First-principles data

Q: What does r2SCAN+D3(BJ)-ATM give for CdMgGe$_{2}$P$_{3}$As (P1, #1)?
A: The direction-averaged optical dielectric constant is 9.995 and the orientationally averaged refractive index in the long-wavelength limit is 3.161.

Task: estimate the HSE06 result for TaRhNiAu (I-4m2) (remark: without LO-TO splitting).
Answer: top zone-centre optical mode 206 cm-1

Q: What does TASK give for ScGa2AlN4 (I-4)?
A: The effective mass of electrons is 0.47 m₀.

Task: estimate the r²SCAN result for La4ZnIn (P4/mmm).
Answer: ρλ along the c-axis 22.06 10⁻¹⁶ Ω m²

Q: What does r2SCAN+D3(BJ) give for Hf2ZrVN4 (Pmmm)?
A: The net magnetization is 0.27 μ_B/atom.

Q: What does WC give for NaLiSrBr4 (Cm) (at 4 GPa)?
A: The computed direct gap E$_{g}$,dir is 4.137 eV.

Task: estimate the BEEF-vdW result for lithium hydride (R3m, #160) (-1.5% biaxial strain in the (0001) plane).
Answer: computed direct gap E$_{g}$,dir 3.731 eV

Q: What does HSE06 give for TaNiCuSi2 (I-4m2)?
A: The formation energy per atom is -0.36 eV atom⁻¹.

Task: estimate the PBEsol result for Ag$_{2}$Au$_{2}$ZrScMg$_{2}$ (P$\bar{4}$m2, #115).
Answer: lowest zone-centre optic mode frequency (negative when imaginary) 37.77 cm-1, phonon-limited basal-plane resistivity at 300 K 29.41 μΩ-cm, c-axis ρ$_{e}$-ph at 300 K 25.59 μΩ-cm, electron-phonon coupling strength λ 0.512 and mean free path l$_{e}$ of conduction electrons at 300 K 4.812 nm

Q: What does SevenNet-l3i5 (machine-learned potential) give for Pd$_{5}$Sr (P6/mmm, #191)?
A: The formation energy per atom is -0.37 eV atom⁻¹.

Task: estimate the vdW-DF-cx result for VTaHfSi$_{6}$ (P2, #3).
Answer: DOS near E$_{F}$ (about ±0.2 eV) 0.268 states/eV per atom

Q: What does r²SCAN give for B$_{3}$P$_{2}$Sb (P3m1, #156)?
A: The cell parameter a is 3.383 angstrom, the length of lattice vector c is 8.321 angstrom, the mass density is 4.353 g cm⁻³, the average nearest-neighbor distance ⟨d$_{NN}$⟩ is 1.994 angstrom, the smallest first-neighbour distance of phosphorus is 1.919 angstrom and the d$_{max}$ from P to its first coordination shell is 2.053 angstrom.